| Crystal | Space group | Method | Result |
|---|---|---|---|
| BiInS<sub>3</sub> | P2<sub>1</sub>/m, No. 11 | r2SCAN+rVV10 | electron mass (along b) 0.20 m_e; electron mass (at 6° from the normal to the bc plane) 0.49 m_e; electron mass (at 6° from c) 0.65 m_e |
| Rb<sub>2</sub>PtH<sub>4</sub> | P4<sub>2</sub>/mnm, No. 136 | r2SCAN | electron mass (in the ab plane) 0.88 m_e; electron mass (along c) 1.2 m_e |
| SrZrF6 | R-3m | r2SCAN | electron mass (in the ab plane) 9.7 m_e; electron mass (along c) 9.3 m_e |
| Cs<sub>3</sub>TlFe<sub>2</sub>Cl<sub>8</sub> | C2, No. 5 | r2SCAN+U+rVV10 | electron mass (at 6° from a) 8.2 m_e; electron mass (along b) 11 m_e; electron mass (at 6° from the normal to the ab plane) 21 m_e |
| CsCaCrCl<sub>6</sub> | P312, No. 149 | r2SCAN+U+rVV10 | electron mass (in the ab plane) 17 m_e; electron mass (along c) 17 m_e |
| RbGaCl<sub>4</sub> (rubidium tetrachlorogallate) | Pnma, No. 62 | r2SCAN+rVV10 | electron mass (along b) 0.46 m_e; electron mass (along c) 0.61 m_e; electron mass (along a) 0.84 m_e |
| CsRbAu<sub>2</sub>Se<sub>2</sub> | Amm2, No. 38 | r2SCAN+rVV10 | electron mass (along a) 0.29 m_e; electron mass (along c) 0.35 m_e; electron mass (along b) 1.2 m_e |
| C21H14N2O3 | P21 | r2SCAN+rVV10 | electron mass (along b) 15 m_e; electron mass (along a) 16 m_e |
| NaLiScF<sub>5</sub> | C2/c, No. 15 | r2SCAN | electron mass (at 2° from c) 2.2 m_e; electron mass (at 2° from the normal to the bc plane) 23 m_e |
| Cs<sub>3</sub>Ho<sub>3</sub>NpS<sub>8</sub> | R-3m, No. 166 | r2SCAN+rVV10 | electron mass (in the ab plane) 2.4 m_e |
| NaCd<sub>2</sub>F<sub>5</sub> | Cmcm, No. 63 | r2SCAN | electron mass (along a) 0.54 m_e; electron mass (along c) 0.54 m_e; electron mass (along b) 0.56 m_e |
| CsBrF<sub>4</sub> (cesium tetrafluorobromate) | C2/c, No. 15 | r2SCAN | electron mass (at 3° from the normal to the bc plane) 3.9 m_e; electron mass (at 3° from c) 16 m_e; electron mass (along b) 17 m_e |
| defect chalcopyrite zinc thiogallate | - | r2SCAN | electron mass (in the ab plane) 0.25 m_e; electron mass (along c) 0.29 m_e |
| CsCr<sub>3</sub>V<sub>2</sub>Se<sub>8</sub> | C2/m, No. 12 | r2SCAN | electron mass (at 3° from [10−1]) 0.95 m_e; electron mass (at 25° from the normal to the ab plane) 2.6 m_e; electron mass (along b) 3.7 m_e |
| Tl<sub>2</sub>H<sub>2</sub>S | C2/m, No. 12 | r2SCAN+rVV10 | electron mass (at 6° from a) 0.20 m_e; electron mass (along b) 0.37 m_e; electron mass (at 6° from the normal to the ab plane) 1.0 m_e |
| Rb<sub>3</sub>YSc<sub>2</sub>Te<sub>6</sub> | C2/m, No. 12 | r2SCAN+rVV10 | electron mass (at 2° from the normal to the ab plane) 1.0 m_e; electron mass (across that direction) 0.56 m_e |
| LiPb<sub>2</sub>InO<sub>6</sub> | R3, No. 146 | r2SCAN | electron mass (in the ab plane) 0.27 m_e; electron mass (along c) 0.28 m_e |
| Cs<sub>2</sub>MgVCl<sub>6</sub> | P-3m1, No. 164 | r2SCAN+U+rVV10 | electron mass (in the ab plane) 6.0 m_e; electron mass (along c) 46 m_e |
| NiZrBr<sub>6</sub> | P-31m, No. 162 | r2SCAN+U+rVV10 | electron mass (in the ab plane) 43 m_e; electron mass (along c) 50 m_e |
| KPdZrF<sub>7</sub> | Pnna, No. 52 | r2SCAN | electron mass (along c) 17 m_e |
| K2PbIn2O6 | C2/m | r2SCAN | electron mass (at 3° from the normal to the ab plane) 0.59 m_e; electron mass (across that direction) 0.35 m_e |
| C<sub>7</sub>H<sub>3</sub>O<sub>2</sub>N<sub>2</sub>Cl | P-1, No. 2 | r2SCAN+rVV10 | electron mass (at 4° from [011]) 7.5 m_e; electron mass (at 13° from [11−1]) 21 m_e |
| ScInCrCl6 | C2 | r2SCAN+U+rVV10 | electron mass (at 5° from [101]) 3.2 m_e; electron mass (at 6° from [10−1]) 13 m_e; electron mass (along b) 14 m_e |
| CuSn(BO<sub>3</sub>)<sub>2</sub> | P-1, No. 2 | r2SCAN | electron mass (at 2° from [01−1]) 18 m_e; electron mass (at 13° from [111]) 23 m_e |